First-principles data

SiH3I(cr) (molecular solid, P21/c, 4 f.u. per primitive cell) was studied in r2SCAN-D4//rev-vdW-DF2 (remark: the same calculation in rev-vdW-DF2 missed its lab check on differences between like compounds; melting and decomposition are ignored), where its log10 vapour pressure (Pa) at -100 °C equals 2.4, its log10 vapour pressure (Pa) at -50 °C equals 4.8, its log10 vapour pressure (Pa) at 0 °C equals 6.3, its log10 vapour pressure (Pa) at 25 °C equals 6.8 and its sublimation temperature at 1 Torr vapor pressure equals 169 K.
Within r2SCAN-D4//PBE0-D3(BJ), the gas-phase reaction SnMe3(tBu) → SnMe3 + tBu is found to have a BDE at 298 K of 217.3 kJ mol⁻¹.
Within HSE06, a chlorine-on-arsenic substitution in zincblende AsB (charge q = 0, 2S = 2) (remark: from a small supercell, whose images affect the defect strongly) is found to have an on-site force constant of Cl along the softest direction of 3.3 eV/Å², an intermediate principal on-site spring constant k_mid of chlorine of 9.8 eV/Å² and an on-site IFC of Cl (stiffest axis) of 11.6 eV/Å².
Within BEEF-vdW on rev-vdW-DF2 geometries, an ordered monolayer of the amine C4H11N (R-NH2 → RNH2*, R = butyl) on clean anatase TiO2(101) surface (2.58 molecules/nm², 1 per cell) (remark: this kind of calculation missed its lab check; such changes were mostly too negative) is found to have a coating-induced vacuum level shift without band bending of -1.86 eV.
Within r2SCAN+rVV10, a C atom (in C4H13N2Si; bonded to 3 H and N; one of 4 alike) of reacted SiH(NMe2)3 (split into C4H13N2Si (on Al and N) and C2H6N (on Al)) on bare AlN(10-10) surface (adsorbate coverage of 1.08 per nm²) (remark: other products may be lower) is found to have a shortest C-H bond distance of 1.09 Å, a largest bond length d(C–H) of 1.10 Å, a carbon–nitrogen bond length of 1.45 Å and a height z (z = 0 at the top heavy atom of the adsorbate-free surface) of 4.3 Å.
Within rev-vdW-DF2, O2 dissociation (O2* → 2 O*) on Ru(0001) with 2.9 preadsorbed C2H5 per nm² (A = 1.02 nm²) (remark: this method missed its lab check on clean surfaces' barriers; the layer rearranges into a higher form than its reference, and a lower one may exist; the search may have missed a lower arrangement of the layer; any barrier to entering the layer is left out; no saddle, as the path falls straight to the products) is found to have an E_max(proposed path) − E(gas-phase reactant) of -2.01 eV.
Within PBEsol ΔSCF on r2SCAN+rVV10 geometries, a C atom (in C2H5; bonded to 2 H and C, and to 2 Mo of the surface) of reacted AlEt3 (split into C4H10Al (on O) and C2H5 (on Mo)) on Mo(110), with half a layer of O in threefold hollows (2×1) (coverage 0.89 per nm²) (remark: its lab check passed, but had no case like this; other products may be lower) is found to have a BE(C 1s) relative to the Fermi edge with single-line experimental calibration of 283.71 eV.
An aluminum-on-gallium substitution in monoclinic GaInO4Zn (P2/m, no. 10) (cation-ordered structure, lowest-energy configuration for each charge state) was studied in DD-r2SCAN (remark: not checked against measurements), where its relaxation volume of the defect with charge 0 equals -3.3 Å3, its formation energy sensitivity to equibiaxial tensile strain in the (001) plane for the defect with charge 0, ∂E_form/∂ε equals 24 meV/% and its dE_f/dε (uniaxial stress ∥ [100], tensile ε > 0, q = 0) equals 6 meV/%.
layered hexagonal GaN (layers constrained to be planar) with 41.7% of all cations replaced by Sc, exclusively in alternate basal planes (Ga28Sc20N48 periodic cell, no epitaxial constraint, relaxed lattice) was studied in r²SCAN (remark: not checked against measurements), where its ΔE relative to wurtzite equals 166.5 meV per formula unit.
Within r2SCAN-D4//ωB97X-D3(BJ), the gas-phase dissociative electron attachment e⁻ + Co(SiH3)(CO) → Co(CO) + SiH3⁻ (remark: not checked against measurements) is found to have a thermodynamic threshold energy at 0 K of 1.26 eV.
the aqueous oxidation of the Ge-Si bond of Ge(SiH3)(OH)2-SiH3 (a cluster model of SiGe) by H2O2 (4 further explicit waters, etchant at 1 mol/L, multistep oxidation) was studied in ωB97M-V/SMD//B3LYP-D4 (remark: this method missed its lab check), where its reactant-complex free energy at 25 °C, referenced to the free reactants equals 16.6 kJ mol⁻¹, its relative Gibbs energy of the intermediate (bond unbroken, 25 °C, separated reactants = 0) equals 74.5 kJ mol⁻¹, its Gibbs energy of the second transition state relative to the separated reactants (Ge-O forms, Ge-Si breaks, O-O breaks and 3 H transfers, 25 °C) equals 92.8 kJ/mol and its ΔG of the product complex vs. separated reactants (25 °C) equals -442.7 kJ mol⁻¹.
the aqueous conversion of [Ga(OH)2(H2O)4]⁺ (octahedral, singlet) to [Ga(OH)2(H2O)2]⁺ (tetrahedral, singlet) (atom balance closed with H2O(liq)) was studied in PBE0-D3(BJ)/SMD//B3LYP-D4 with no outer waters (remark: not checked against measurements), where its Gibbs energy change under standard-state conditions at 25 °C equals 4.1 kJ mol⁻¹.
Within PBEsol ΔSCF on HSE06 geometries, a Si atom (bonded to 1 P at 2.30 Å and 3 Si at 2.36 to 2.41 Å; bonded to the added P; 2.1 Å into the Si from the interface) at a Si dangling bond (backed by three Si, a centre of the Pb family) with P in place of the Si (charge 0; 0.8 Å into the Si from the interface) in a stack of SiO2 on (001) silicon (model 3) (remark: atoms' shifts narrowly missed their lab check; one small model of the interface; the frozen core made Si's shifts 12% too large in test molecules) is found to have a binding-energy shift of the Si 2p photoemission line from its mean position in the defect-free Si interior of 0.28 eV, a ΔE_init(Si 2p) relative to the mean binding energy inside the defect-free Si of 0.21 eV and a total minus initial-state Si 2p binding energy shift, both relative to the interior average of the defect-free Si of 0.07 eV.
a neutral Y atom interacting with a neutral Au atom in vacuum (lowest-energy state found, with respect to the isolated atoms) was studied in scalar-relativistic CCSD(T) (remark: not checked against measurements), where its interatomic potential at 1.4 Å equals 41.41 eV, its interatomic potential at 1.5 Å equals 26.47 eV, its interatomic potential at 1.6 Å equals 16.67 eV, its interatomic potential at 1.8 Å equals 5.560 eV, its interatomic potential at 2 Å equals 0.394 eV and its interatomic potential at 2.2 Å equals -1.979 eV.
aqueous-phase rupture of the Si–O linkage in Si(OSiH3)2F-OSiH3, a cluster mimicking SiO2, by OH⁻ in the presence of N(CH3)4⁺ (3 additional explicit water molecules, 1 M preassociated etchant, associative pathway) was studied in r2SCAN-D4/SMD//B3LYP-D4 (remark: this method missed its lab check), where its activation free energy at 25 °C (largest rise from the reactants or any earlier minimum) equals 40.5 kJ mol⁻¹ and its decadic logarithm of the Eyring–Polanyi rate per bond in s⁻¹ at 25 °C with the pre-formed etchant complex at 1 mol dm⁻³ equals 5.7.
Bis(cyclopentadienyl)ruthenium adsorbed on a full inhibitor layer of bis(dimethylamino)dimethylsilane (bound by SiMe2(NMe2)2 + H* → SiC4H12N* + C2H7N; 0.7 per nm²) on methylated amorphous SiO2 (a model of SiOCH), with 2.8 Si-CH3 and 1.4 OH per nm² (1.45 nm² cell) was studied in optB88-vdW//r2SCAN+rVV10 (remark: not checked against measurements; one patch of a glass that a learned potential made; the slab may have a lower form), where its non-dissociative adsorption energy (negative if bound) equals -0.81 eV.
Within ωB97X-D3(BJ), gaseous HfS⁺ (doublet, cation of: hafnium monosulfide) is found to have a distance between the hafnium and sulfur atoms of 2.113 Å.
Within ωB97M-V//PBE0-D3(BJ), the gas-phase reaction SiHMe(OEt)2 + H2O → SiHMe(OH)(OEt) + EtOH (remark: not checked against measurements; the barrier from the reactants' complex may be much higher) is found to have a one-step activation enthalpy at 298 K relative to the separated reactants of 88.8 kJ mol⁻¹, a one-step Gibbs free energy barrier at 298 K and 1 bar relative to the separated reactants of 139 kJ mol⁻¹, a one-step Gibbs free energy barrier at 500 K and 1 bar relative to the separated reactants of 173 kJ mol⁻¹ and a one-step Gibbs free energy barrier at 700 K and 1 bar relative to the separated reactants of 207 kJ mol⁻¹.
Within HSE06, Te on Se's site in free-standing monolayer 1T-HfSe2 (remark: not checked against measurements) is found to have a formation enthalpy of the neutral defect relative to solid Te and solid Se of 0.85 eV.
A sodium-on-gallium substitution in wurtzite GaN (charge 0, spin 1, about Cs symmetry, nucleus: Ga with 4 N at 1.93 to 1.94 Å, 1.94 Å from the atom with the most spin, mean of 2 alike, the lower in isotropic coupling's size of 2 such) was studied in DD-PBE0 on HSE06 geometries, where its ⁶⁹Ga nuclear quadrupole coupling eQV_zz/h equals 14.7 MHz and its spin density integrated over the atom's Voronoi cell equals -0.006 electrons.
a free-standing ZrO2 slab (parent phase: tetragonal P42/nmc, orientation: (100), cation layers: 8) (top and bottom surfaces each with 1 O swapped for as many NH per 37 Å², Miller indices of the 3.6 × 3.6 × 5.2 Å cell) was studied in r2SCAN on r2SCAN+rVV10 geometries (remark: not checked against measurements; it may have no barrier to the lower form; rough, as the bare film leaves this phase; only metastable), where its substitution energy relative to the clean slab, per O replaced by NH, with NH3 as reactant and H2O as by-product (negative if exothermic) equals 1.665 eV.
An arsenic-on-silicon substitution in beta-N4Si3 (P63/m, no. 176) (total magnetization (μB): 1 for q = 0, 0 for q = -1, metastable minimum for q = 0) was studied in r²SCAN (remark: it has rearranged away from the named sites; one charge is never the lowest (negative U); such values missed their lab check), where its reorganisation energy λ for q = 0, starting at the q = -1 equilibrium geometry equals 0.76 eV, its dimensionless Huang–Rhys coupling constant S for the defect relaxing in charge state 0 from its charge -1 geometry equals 9.8, its effective vibrational energy ħΩ of the charge 0 state along the 0/-1 configuration coordinate equals 67 meV, its reorganisation energy λ for q = -1, starting at the q = 0 equilibrium geometry equals 0.89 eV, its dimensionless Huang–Rhys coupling constant S for the defect relaxing in charge state -1 from its charge 0 geometry equals 11 and its effective vibrational energy ħΩ of the charge -1 state along the 0/-1 configuration coordinate equals 76 meV.
A Zn atom (neighbours O at 1.88, 1.95, 1.96 and 2.27 Å; nearest metal Ga at 2.94 Å; 4.4 Å from the defect) at an O vacancy (charge +1; the missing O was bonded to 3 Ga; nearest metals Ga at 1.7 Å, Ga at 1.9 Å, Ga at 2.2 Å, Ga at 3.4 Å and Ga at 3.5 Å) in amorphous InGaZnO_x (In/Ga/Zn molar ratio 1/3/2) was studied in LAK on r2SCAN geometries (remark: not checked against measurements; a learned potential made the glass; the isotropic part lacks core polarization; this form is never the stable one in HSE06), where its isotropic ⁶⁷Zn hyperfine coupling constant equals 5.9 MHz, its ⁶⁷Zn HFC tensor principal value of least magnitude equals 5.0 MHz, its ⁶⁷Zn hyperfine principal value (intermediate in magnitude) equals 5.8 MHz and its principal ⁶⁷Zn hyperfine coupling constant of largest magnitude equals 6.9 MHz.
the electron-induced heterolytic cleavage GeOF → GeF⁺ + O⁻ in the gas phase was studied in B2GP-PLYP-D3(BJ)//ωB97X-D3(BJ) (remark: not checked against measurements), where its thermodynamic threshold energy at 0 K equals 9.92 eV.